[r2SCAN-D4/SMD//B3LYP-D4] the aqueous cleavage of the Si-O bond of Si(OSiH3)(OH)2-OSiH3 (a cluster model of SiO2) by F⁻, 6 further explicit waters, etchant at 1 mol/L, associative path (remark: this method missed its lab check): G(reactant complex) − G(separated reactants) at 25 °C = -2.1 kJ mol⁻¹, G_rel of the 1st TS (forming Si–F bond, 25 °C, zero at separated reactants) = 23.4 kJ mol⁻¹, Gibbs free energy of the intermediate (adduct) relative to the separated reactants at 25 °C = 11.9 kJ mol⁻¹, relative free energy of TS2 at 25 °C (Si-O cleavage, separated reactants taken as zero) = 50.1 kJ mol⁻¹, Gibbs energy ΔG of the post-reactive complex relative to the reactants at infinite separation (25 °C) = 9.5 kJ mol⁻¹
[LC-ωPBE-D3(BJ)/SMD//B3LYP-D4] aqueous-phase scission of the scandium–oxygen bond in ScF2(H2O)-OSc(OH)2(H2O) (a molecular model for Sc2O3) by the F⁻ ion, 3 additional explicit waters, etchant concentration 1 mol/L, via initial coordination of the entering group to the metal (remark: this method missed its lab check; includes the metal's uptake of water; the metal may hold too few waters; forms with a further bridge, which can be much lower, were left out): G(reactant complex) − G(separated reactants) at 25 °C = -56.0 kJ mol⁻¹, ΔG(INT1) at 25 °C relative to separated reactants (scissile bond intact, incoming non-water ligand coordinated to the metal) = -85.2 kJ mol⁻¹, G_rel of the 2nd TS (2 H transfers, T = 25 °C, zero at isolated reactants) = -42.6 kJ mol⁻¹, ΔG of the second intermediate vs. separated reactants (bond intact, new ligand other than H2O on the metal, 25 °C) = -47.5 kJ mol⁻¹, free energy at 25 °C of the third activated complex (cleavage of the Sc-O bond) with the separated reactants taken as zero = -37.4 kJ mol⁻¹
[LC-ωPBE-D3(BJ)/SMD//B3LYP-D4] Si-H cleavage, Si(GeH3)3-H cluster for SiGe, F⁻ with NH4⁺, aqueous, 3 additional explicit water molecules, 1 M preassociated etchant, associative pathway (remark: this method missed its lab check): G(reactant complex) − G(separated reactants) at 25 °C = 22.7 kJ mol⁻¹, G_rel of the 1st TS (forming Si–F bond, 25 °C, zero at separated reactants) = 78.2 kJ mol⁻¹, Gibbs free energy of the intermediate (adduct) relative to the separated reactants at 25 °C = 67.3 kJ mol⁻¹, Gibbs free energy of TS2 (Si–H bond cleavage with H transfer) relative to the separated reactants at 25 °C = 110.1 kJ mol⁻¹, Gibbs energy ΔG of the post-reactive complex relative to the reactants at infinite separation (25 °C) = 7.9 kJ mol⁻¹
[ωB97M-V/C-PCM//B3LYP-D4] breaking of the silicon-silicon bond in SiH2(SiH3)-SiH3 (a molecular model of silicon) by the OH⁻ ion in water, 6 additional explicit water molecules, 1 M etchant, associative mechanism (remark: this method missed its lab check): G(reactant complex) − G(separated reactants) at 25 °C = 34.4 kJ mol⁻¹, G_rel of the 1st TS (forming Si–O bond, 25 °C, zero at separated reactants) = 46.0 kJ mol⁻¹, ΔG for forming the first intermediate, an adduct, from the separate reactants at 25 °C = 33.3 kJ mol⁻¹, G_rel of the second TS (Si–Si bond rupture, 25 °C, zero at the isolated reactants) = 57.8 kJ mol⁻¹, relative Gibbs energy ΔG of INT2 (bond cleaved, incoming group bound to the central atom, 25 °C, separated reactants as zero) = 36.2 kJ mol⁻¹, Gibbs free energy of TS3 (H transfer) relative to the separated reactants at 25 °C = 37.0 kJ mol⁻¹
[PBE0-D3(BJ)/SMD//B3LYP-D4] hydrolysis of the Si–N bond in the silicon nitride cluster model SiF3-N(SiH3)2 by water in aqueous solution, associative route in pure H₂O, 2 explicit waters in addition to the reactants (remark: this method missed its lab check): G(reactant complex) − G(separated reactants) at 25 °C = 30.7 kJ mol⁻¹, G_rel of the 1st TS (forming Si–O bond, 25 °C, zero at separated reactants) = 34.2 kJ mol⁻¹, ΔG for forming the first intermediate, an adduct, from the separate reactants at 25 °C = 8.6 kJ mol⁻¹, Gibbs free energy of TS2 (Si–O bond formation) relative to the separated reactants at 25 °C = 47.8 kJ mol⁻¹, relative free energy at 25 °C of the adduct formed as the second intermediate, with the sum of the isolated reactants set to zero = 35.9 kJ mol⁻¹, ΔG(isolated reactants → TS3) at 25 °C with Si-O bond breaking and H transfer in TS3 = 48.1 kJ mol⁻¹
[LC-ωPBE-D3(BJ)/SMD//B3LYP-D4] aqueous-phase scission of the silicon–germanium bond in Si(OH)2F-GeH3 (a molecular model for SiGe) by the F⁻ ion, 3 additional explicit water molecules, 1 M etchant, associative mechanism (remark: this method missed its lab check): G(reactant complex) − G(separated reactants) at 25 °C = 15.8 kJ mol⁻¹, G_rel of the 1st TS (forming Si–F bond, 25 °C, zero at separated reactants) = 32.7 kJ mol⁻¹, ΔG for forming the first intermediate, an adduct, from the separate reactants at 25 °C = 12.2 kJ mol⁻¹, relative free energy of TS2 at 25 °C (Si-Ge cleavage, separated reactants taken as zero) = 59.8 kJ mol⁻¹, relative Gibbs energy ΔG of INT2 (bond cleaved, incoming group bound to the central atom, 25 °C, separated reactants as zero) = 32.2 kJ mol⁻¹, Gibbs free energy of TS3 (H transfer) relative to the separated reactants at 25 °C = 31.0 kJ mol⁻¹
[PBE0-D3(BJ)/SMD//B3LYP-D4] the aqueous cleavage of the Ta-O bond of TaO(OH)2-OTaO(OH)2 (a cluster model of Ta2O5) by H3PO4, 6 further explicit waters, etchant at 1 mol/L, a path on which the metal first binds the new group (remark: this method missed its lab check; includes the metal's uptake of water; the metal may hold too few waters; forms with a further bridge, which can be much lower, were left out): G(reactant complex) − G(separated reactants) at 25 °C = -94.4 kJ mol⁻¹, G_rel of the 1st TS (forming Ta–O bond, 25 °C, zero at separated reactants) = -50.9 kJ mol⁻¹, ΔG(INT1) at 25 °C relative to separated reactants (scissile bond intact, incoming non-water ligand coordinated to the metal) = -117.3 kJ mol⁻¹, ΔG of the second intermediate vs. separated reactants (bond intact, new ligand other than H2O on the metal, 25 °C) = -83.3 kJ mol⁻¹, Gibbs free energy of the third intermediate (bond intact, new non-water ligand on the metal) relative to the separated reactants at 25 °C = -60.8 kJ mol⁻¹, Gibbs free energy of the fourth transition state (Ta-O bond cleavage) relative to the separated reactants at 25 °C = -50.0 kJ mol⁻¹
[ωB97M-V/SMD//B3LYP-D4] hydrolysis of the Si–Si bond in the SiGe cluster model SiF3-Si(SiH3)2GeH3 in aqueous solution, associative route in pure H₂O, 3 explicit waters in addition to the reactants (remark: this method missed its lab check): G(reactant complex) − G(separated reactants) at 25 °C = 23.1 kJ mol⁻¹, relative Gibbs energy of TS1 (Si-O bond forming and H transfer, 25 °C, separated reactants taken as zero) = 50.9 kJ mol⁻¹, Gibbs free energy of the intermediate (adduct) relative to the separated reactants at 25 °C = 9.2 kJ mol⁻¹, TS2 free energy relative to the sum of the isolated reactants (Si-Si breaking, transfer of 2 H, T = 25 °C) = 72.4 kJ mol⁻¹, Gibbs energy ΔG of the post-reactive complex relative to the reactants at infinite separation (25 °C) = -77.9 kJ mol⁻¹
[PBE0-D3(BJ)/SMD//B3LYP-D4] Ge wet-etch step modeled by Ge-Ge cleavage of the GeH2(GeH3)-GeH3 cluster with F⁻(aq), reactants plus 6 explicit H2O, etchant conc. 1 M, direct non-adduct route (remark: this method missed its lab check): G(reactant complex) − G(separated reactants) at 25 °C = 21.4 kJ mol⁻¹, G(INT1) − G(separated reactants), bond-cleaved species with a new group at the center, 25 °C = 135.0 kJ mol⁻¹, relative Gibbs energy ΔG of INT2 (bond cleaved, incoming group bound to the central atom, 25 °C, separated reactants as zero) = 137.2 kJ mol⁻¹, Gibbs free energy of TS3 (H transfer) relative to the separated reactants at 25 °C = 149.3 kJ mol⁻¹, Gibbs energy ΔG of the post-reactive complex relative to the reactants at infinite separation (25 °C) = 70.5 kJ mol⁻¹
[ωB97M-V/SMD//B3LYP-D4] aqueous-phase scission of the indium–nitrogen bond in InCl2(H2O)-NHIn(OH)2(H2O) (a molecular model for InN) by the F⁻ ion, 3 additional explicit waters, etchant concentration 1 mol/L, via initial coordination of the entering group to the metal (remark: this method missed its lab check; includes the metal's uptake of water; the metal may hold too few waters; forms with a further bridge, which can be much lower, were left out): G(reactant complex) − G(separated reactants) at 25 °C = -28.1 kJ mol⁻¹, G_rel of the 1st TS (forming In–F bond, 25 °C, zero at separated reactants) = -1.1 kJ mol⁻¹, ΔG of the intermediate vs. separated reactants (bond intact, new ligand other than H2O on the metal, 25 °C) = -36.7 kJ mol⁻¹, relative free energy of TS2 at 25 °C (In-N cleavage, separated reactants taken as zero) = 33.8 kJ mol⁻¹, Gibbs energy ΔG of the post-reactive complex relative to the reactants at infinite separation (25 °C) = -45.3 kJ mol⁻¹
[ωB97M-V/C-PCM//B3LYP-D4] aqueous cleavage of the In-O bond of In(OH)2(H2O)-OZn(OH)(H2O)2 (a cluster model of an oxide of In, Ga, Zn or Sn, such as IGZO or ITO) by acid hydrolysis with H3O⁺, extra explicit H2O: 3, etchant: 1 mol/L, reaction type: hydrolysis (remark: this method missed its lab check; includes the metal's uptake of water; the metal may hold too few waters; forms with a further bridge, which can be much lower, were left out): G(reactant complex) − G(separated reactants) at 25 °C = -76.5 kJ mol⁻¹, Gibbs energy of the transition state relative to the separated reactants (In-O breaking and H transfer, 25 °C) = -37.8 kJ mol⁻¹, Gibbs energy ΔG of the post-reactive complex relative to the reactants at infinite separation (25 °C) = -66.4 kJ mol⁻¹
[ωB97M-V/SMD//B3LYP-D4] Ge–Ge scission by HF in aqueous media (germanium modeled as the Ge(GeH3)(OH)2–GeH3 cluster), no additional explicit waters, 1 M etchant, direct pathway without adduct formation (remark: this method missed its lab check): G(reactant complex) − G(separated reactants) at 25 °C = -3.5 kJ mol⁻¹, ΔGTS (relative to separated reactants, Ge-F formation, Ge-Ge cleavage, H transfer, T = 25 °C) = 175.9 kJ mol⁻¹, Gibbs energy ΔG of the post-reactive complex relative to the reactants at infinite separation (25 °C) = -32.7 kJ mol⁻¹